crystal  case  theory  remark  EA [eV]
ordered W0.5Mo0.5O3  2D sheet, -2% in-plane biaxial strain  LDA  doubtful  8.8
Al2TeSe  sheet  PBEsol+D3(BJ)  -  3.8
WS2  2D sheet, -2% in-plane biaxial strain  PBE  -  3.7
TiHf2S6  2D sheet  LDA  -  5.8
HfS2  sheet, +1.5% biaxial strain in its plane  HSE06@PBE  -  4.6
VSSe  2D sheet  BLYP  doubtful  5.4
InSe  2D sheet, +0.75% in-plane biaxial strain  TPSS  -  4.5
ordered W0.5Mo0.5O2  2D sheet  LDA  -  5.6